When a H_i⁰ center in double perovskite UMgBa2O6 (40-atom cell, from the pure elements) is calculated with HSE06 (remark: doubtful: it includes the strain energy of another functional's geometry), the formation enthalpy is 0.5 eV.